DFT results

We ran DFT (r2SCAN) on the (10-10) Sc2Zn2O5 surface (space group #164) (5.5 Å film) and found that its calculated minimum direct band gap is 2.615 eV.
When Ba2OsH6 (space group Fm-3m) is calculated with DFT (PBEsol), the calculated minimum direct band gap is 2.201 eV.
We ran HISS on the (001) antiferroelectric NaCN surface (14.6 Å film) and found that its calculated minimum direct band gap is 6.958 eV.
When the (100) Zn2ZrF8 surface (space group #12) (9.4 Å film) is calculated with hybrid DFT (HSE06), the calculated minimum direct band gap is 7.260 eV.
When the (100) ordered LaP0.8As0.2 surface (space group #71) (8.5 Å film) is calculated with hybrid DFT (HSE06), the calculated minimum direct band gap is 0.663 eV.
When the (010) Pb5HgTe6 surface (space group #12) (13.5 Å film) is calculated with DFT (PBEsol), the calculated minimum direct band gap is 0.901 eV.
We ran HSEsol on the (100) Pb3Sn2SSe4 surface (space group #139) (8.5 Å film) and found that its calculated minimum direct band gap is 1.328 eV.
When the (010) In3SbS6 surface (space group #11) (7.7 Å film) is calculated with DFT (r2SCAN), the calculated minimum direct band gap is 2.290 eV.
When the (100) Ba4SbTe2Br surface (space group #139) (13.8 Å film) is calculated with hybrid DFT (HSE06), the calculated minimum direct band gap is 1.338 eV.
When the (11-20) CdGaAsS surface (space group #160) (8.1 Å film) is calculated with DFT (PBEsol), the calculated minimum direct band gap is 1.570 eV.
We ran hybrid DFT (HSE06) on CaLa2HfO6 (space group #14) and found that its calculated minimum direct band gap is 6.453 eV.
We ran hybrid DFT (HSE06) on the (11-20) surface of TiSi2C3 (space group P3m1) (4.7 Å film) and found that its calculated minimum direct band gap is 0.517 eV.